DFT results

Hf2Ta2C3 in C2/m, (001) surface, ending in Ta over C by r2SCAN => outward shift δz of outer Ta atoms with respect to mid-slab -0.14 Å
BaNbSbO6 in P-31c, hydrogen in an interstitial position (H_i) by r²SCAN with HSE06 band edges (remark: further charges may be stable) => ZPL (h⁺ capture at q = 0) 3.55 eV, relaxation energy for hole capture in charge state 0 0.62 eV, average vibrational quantum for hole capture by a center of charge 0 76 meV, lower-bound estimate of the Huang–Rhys parameter S for hole trapping in charge state 0 8.1, classical energy barrier for hole capture by multiphonon emission at charge 0 3.50 eV, PL band maximum ħω_max for radiative capture of a VBM hole in charge state 0 2.94 eV